DFT results

a free-standing (001) film of 6 cation layers cut from polar orthorhombic (Pca21) ZrO2, polar axis c, 1×2 cell, with 2 × (OH⁻ added on the positive face and H⁺ added on the negative face), doped with 2 Gd for Zr and 1 O vacancy per 53 Å² cell, dopants in the outermost cation layer at the polarization's negative face by r2SCAN+rVV10 (remark: not checked against measurements; includes a lasting rearrangement of the host) => mean effective coordination number of Gd 5.35, mean bond length of Gd 2.274 Å, mean Bader charge of Gd 2.12 e, shortest distance from Gd to Gd 3.50 Å, shortest distance from Gd to O vacancy 2.24 Å, mean change in the bond vectors far from the dopants 0.01 Å